zincblende ZnS [F-43m, no. 216], Ag-on-Zn substitution (Ag_Zn), lowest-energy configuration for each charge state / DD-r²SCAN (remark: not checked against measurements) / relaxation volume (charge -1, Fermi level at the valence band top): 6.9 Å³ / relaxation volume (charge -1, Fermi level at the conduction band bottom): -3.0 Å³ / slope of the formation energy with tensile biaxial strain in the (001) plane (charge -1, Fermi level at the valence band top): -28 meV/% / slope of the formation energy with tensile strain under uniaxial stress along [110] (charge -1, Fermi level at the valence band top): -14 meV/%
uncovered (111) face of copper, N atom (bonded to 2 C and Zr, and to Cu of the surface; one of 3 alike) of intact adsorbed ZrCp(NMe2)3, surface coverage 0.67 nm⁻² / r²SCAN on r²SCAN+rVV10 geometries / Bader charge of N (ground state): -1.25 e / Bader charge of N (with the core hole, counting its charge): -1.20 e / adsorbate's gain of Bader electrons with the core hole (which overstates the charge transfer): 0.56
amorphous In-Zn oxide (In:Zn = 1:2), In atom (bonded to 6 O; 3.95 Å from the defect) at interstitial H (charge +1; as a hydroxyl; nearest metals Zn at 2.3 Å, Zn at 2.4 Å, In at 2.5 Å, Zn at 2.5 Å and Zn at 2.6 Å) / HSE06 on r²SCAN geometries (remark: such values missed their lab check, which had only other elements; a learned potential made the glass) / quadrupole coupling C_Q of ¹¹⁵In: 231 MHz
a 6-atom Zn cluster on Ti(0001), unreacted with the surface / r²SCAN+rVV10 (remark: this method missed its lab check; a larger cell may hold a lower, longer shape; the slab's magnetism may be an artefact) / energy of the heaped or upright form less the flat-lying form: 0.50 eV
wurtzite GaN [P63mc], Mg on Ga's site next to Mn on Ga's site, charge 0, spin 3/2, about Cs symmetry, nucleus: Ga with 4 N at 1.93 to 2.01 Å, 3.18 Å from the atom with the most spin / PBEsol on HSE06 geometries / quadrupole coupling eQVzz/h of ⁶⁹Ga: 17.9 MHz / net spin on the atom (in its Voronoi cell): 0.006 electrons
N on O's site near the interface of amorphous SiO2 on amorphous InGaZnO4 (model 2), distance from interface 1 into the amorphous InGaZnO4: 1.5 Å / r2SCAN (remark: one site in one model; one charge is only metastable; the defect moves or rebonds away from this site; a nearby site is lower; a lower state of another sort isn't counted; includes a wider rearrangement of the stack; an unsure charge correction; the same calculation in HSE06 missed its lab check) / transition level above valence band of amorphous InGaZnO4 (+4/+3): 2.55 eV
InGaZnO4 in the R3m structure with 11.1% Re occupancy of the Zn positions (dopant density 1.4×10²¹ cm⁻³), crystal with distinct Ga and Zn layers, neutral supercell doping, frozen undoped r2SCAN lattice, site point group 1, scalar-relativistic (no SOC) / r2SCAN (remark: not checked against measurements; another form is close in energy, and other methods may prefer it) / band velocity relative to the undoped band's (corrected for the array's band folding, at the Fermi surface): 0.94 / spectral weight kept by the unfolded band (at the Fermi surface): 91 % / share of the band on Re (at the Fermi surface): 4.7 % / share of the band on the replaced atom before doping (at the Fermi surface): 0.8 %
N dopant at the O site of amorphous Ga-Zn-O with cation ratio Ga:Zn = 5:1 / r2SCAN (remark: a learned potential made the glass; not checked against measurements, and a related check on crystals missed; a single hole may be bound too weakly) / standard deviation over sites of the transition level (+1/0): 0.46 eV / standard deviation over sites of the transition level (0/-1): 0.22 eV / standard deviation over sites of the transition level above valence band (+1/0): 0.44 eV / standard deviation over sites of the transition level above valence band (0/-1): 0.26 eV
gaseous MgBr(NH2), name: amidobromomagnesium / G0W0@ωB97X-D3(BJ)//ωB97X-D3(BJ) (remark: not checked against measurements) / binding energy of occupied level 2 (counted from the highest, with levels of like energy grouped): 10.6 eV / binding energy of occupied level 3 (counted from the highest, with levels of like energy grouped): 11.7 eV / binding energy of occupied level 4 (counted from the highest, with levels of like energy grouped): 13.0 eV / binding energy of occupied level 5 (counted from the highest, with levels of like energy grouped): 15.7 eV / binding energy of occupied level 6 (counted from the highest, with levels of like energy grouped): 23.2 eV / binding energy of occupied level 7 (counted from the highest, with levels of like energy grouped): 25.4 eV
interstitial O defect in the near-interface region of a HfO2/SiO2/Si0.5Ge0.5(001) stack with the Si0.5Ge0.5 strained to match Si, 0.8 Å into amorphous SiO2 from interface 1, the upper Si0.5Ge0.5(001) face against SiO2, bonded to 2 Si at charge 0 and to 2 Si at charge -2 / TASK (remark: one site in one model; shallow levels aren't counted; includes a wider rearrangement of the stack; its rebonding leaves an atom further out short of a bond; its depth differs with its charge) / stable charge with the Fermi level at the VBM of Si0.5Ge0.5: 0.00 e / stable charge with the Fermi level at the CBM of Si0.5Ge0.5: -2 e
SiH3Cl* → SiH2Cl* + H* over Si-terminated tetragonal MoSi2(112) in the presence of 4.0 N(CH3)2 per nm², supercell area of 1.24 nm² / r²SCAN+rVV10//rev-vdW-DF2 (remark: not checked against measurements) / reaction energy (each species adsorbed separately): -0.55 eV
reaction Ni(tmeda)Cl* + Al(CH3)3Cl* → Ni(tmeda)(CH3)Cl* + Al(CH3)2Cl* on Al-terminated NiAl(100), tmeda: tetramethylethylenediamine / optB88-vdW//rev-vdW-DF2 (remark: the same calculation in rev-vdW-DF2 missed its lab check; a bond is so stretched that an adsorbate may be little more than its pieces; close to its periodic image, so may depend on the cell's size; the barrier may be far too high, as the path may not begin at the reactant's lowest pose; only an estimate, as no saddle converged) / activation barrier from the separately adsorbed reactants: 0.86 eV
β-Si3N4(0001) with 6.0 NH2 and 6.0 NH per nm², reaction N-ZrCl2(NH2)* + NH3 → N-ZrCl(NH2)2* + HCl (co-reactant's ligand exchange; following N-H* + ZrCl4 → N-ZrCl3* + HCl and then N-ZrCl3* + NH3 → N-ZrCl2(NH2)* + HCl; the grafted Zr is bonded to one N and three NH2 of the surface), 1.50 nm² cell / HSE06-D3(BJ)//r²SCAN+rVV10 (remark: not checked against measurements) / adsorption energy before reaction (negative if bound): -0.49 eV / reaction energy (from the separated reactants to the separated products): 1.38 eV / reaction energy (from the separated reactants to the adsorbed products, before desorption): -0.42 eV / desorption energy of the gaseous product: 1.80 eV
a-In–Ga–Zn–O with cation ratio In:Ga:Zn = 2:3:1, O atom (bonded to 2 In, 1 Ga and 1 Zn; 3.28 Å from the defect) at an O vacancy holding two H (charge +2; as one H on metal and a hydroxyl; the missing O was bonded to 1 In, 2 Ga and 1 Zn; nearest metals Ga at 1.8 Å, Ga at 2.3 Å, In at 2.4 Å, Zn at 2.8 Å and Ga at 3.4 Å) / LAK on r²SCAN geometries (remark: such values missed their lab check; a learned potential made the glass) / quadrupole coupling C_Q of ¹⁷O: 2.80 MHz
reaction Ru(dmpd)2* → Ru(CH3C(CH)CHC(CH2)CH3)(dmpd)* + H* on Ru(0001) precovered with 5.0 O per nm², 1.59 nm² cell, dmpd: 2,4-dimethylpentadienyl / harmonic transition-state theory on RPBE//rev-vdW-DF2 (remark: any barrier to entering the layer is left out; may be too fast, as any rise to the separated fragments isn't counted) / log10 of the reaction probability per collision from the gas (300 °C, if the layer doesn't block it): -18.5
gas-phase dissociative ionization e⁻ + YCl2(NHtBu) → YCl2⁺ + NHtBu + 2 e⁻ / B2GP-PLYP-D3(BJ)//ωB97X-D3(BJ) (remark: not checked against measurements) / thermochemical threshold energy at 0 K: 10.74 eV
beryllium diffusion in bulk face-centered cubic rhodium / RPBE (remark: the same calculation in r2SCAN missed its lab check) / activation energy including any defect formation: 2.78 eV
c-In2O3, O–Mo complex (O_i–Mo_In), lowest-energy configuration for each charge state / r2SCAN (remark: not checked against measurements) / relaxation volume (charge +3, Fermi level at the valence band top): 7.2 Å³ / relaxation volume (charge +3, Fermi level at the conduction band bottom): 23.4 Å³ / slope of the formation energy with tensile biaxial strain in the (001) plane (charge +3, Fermi level at the valence band top, minimum over orientations): -101 meV/% / slope of the formation energy with tensile biaxial strain in the (001) plane (charge +3, Fermi level at the valence band top, maximum over orientations): -39 meV/% / slope of the formation energy with tensile strain under uniaxial stress along [110] (charge +3, Fermi level at the valence band top, minimum over orientations): -62 meV/% / slope of the formation energy with tensile strain under uniaxial stress along [110] (charge +3, Fermi level at the valence band top, maximum over orientations): -5 meV/%
parallel-plate capacitor of wurtzite-type Ga0.67Sc0.33N(0001) with both Au(111) plates grounded, 8-cation-plane alloy film, zigzag-chain minority-cation order, Au (fcc) strained to match, abrupt contacts, single-domain state, planes indexed from the contact P points away from / r²SCAN+rVV10 (remark: not checked against measurements) / density of states at the Fermi level in cation plane 1: 0.014 per eV per cation / density of states at the Fermi level in cation plane 2: 0.0033 per eV per cation / density of states at the Fermi level in cation plane 3: 0.00037 per eV per cation / density of states at the Fermi level in cation plane 4: 5.7e-05 per eV per cation / density of states at the Fermi level in cation plane 5: 9.2e-05 per eV per cation / density of states at the Fermi level in cation plane 6: 0.00054 per eV per cation
α-Al2O3, Nb-on-Al substitution (Nb_Al), total magnetization (μB): 1 for q = +1, 2 for q = 0 / HISS (remark: such values missed their lab check) / relaxation energy (charge +1, from the geometry of charge 0): 1.23 eV / Huang Rhys factor (charge +1, from the geometry of charge 0): 15 / effective phonon energy (charge +1, along the +1/0 configuration coordinate): 75 meV / relaxation energy (charge 0, from the geometry of charge +1): 1.26 eV / Huang Rhys factor (charge 0, from the geometry of charge +1): 16 / effective phonon energy (charge 0, along the +1/0 configuration coordinate): 72 meV
aqueous cleavage of the Si-Si bond of SiF-Si at a corner of a ten-atom cage cut from silicon and capped with H, as on a (111) face (a cluster model of silicon) by acid hydrolysis with H3O⁺, 3 additional explicit H₂O, etchant at 1 mol L⁻¹, associative reaction path / LC-ωPBE-D3(BJ)/SMD//B3LYP-D4 (remark: this method missed its lab check; no saddle was found, so a constrained structure stands in for it; probably too high, as the hydronium must stay beside the bond) / Gibbs energy of the second transition state relative to the separated reactants (Si-Si breaks and H transfer, 25 °C): 185.9 kJ/mol
hydroxyl-covered anatase TiO2(001) with a terminal OH density of 4.7 × 10¹⁴ cm⁻², surface O atom (bonded to H and Ti, and to Al of the adsorbate; donating an H bond to O; level with the adsorbate-free surface's top heavy atom) beside intact adsorbed AlCl3, surface coverage 0.78 nm⁻² / PBEsol ΔSCF on r²SCAN+rVV10 geometries (remark: its lab check passed, but had no case like this; the real surface's full reconstruction is left out) / core-level O 1s binding energy (from the vacuum level of the adsorbate-free surface, calibrated to one measured line): 537.23 eV / core-level O 1s binding-energy shift (relative to the substrate's own line): 1.55 eV
bare (110) surface of RuAl, ordered monolayer of the alcohol C18H38O (R-OH → RO* + ½ H2, R = octadecyl), surface density 3.19 molecules per nm², 2 in each cell / rev-vdW-DF2 (remark: this kind of calculation missed its lab check; r2SCAN+rVV10's magnetism here may be an artefact) / monolayer thickness (from the uncoated surface's top atom to the molecules', not counting H): 14.6 Å
gaseous CHCCHCCO, 10 Pa in 100 Pa of N2 / unimolecular rate theory on ωB97M-V//PBE0-D3(BJ) (remark: this method missed its lab check on main-group rates; faster routes may be missing) / log10 of an upper bound on the total one-step unimolecular decomposition rate in s⁻¹ (100 °C): -31.9 / log10 of an upper bound on the total one-step unimolecular decomposition rate in s⁻¹ (200 °C): -21.7 / log10 of an upper bound on the total one-step unimolecular decomposition rate in s⁻¹ (300 °C): -14.9 / log10 of an upper bound on the total one-step unimolecular decomposition rate in s⁻¹ (400 °C): -10.2 / temperature at which an upper bound on the total one-step unimolecular decomposition rate reaches 0.01 s⁻¹: 695 °C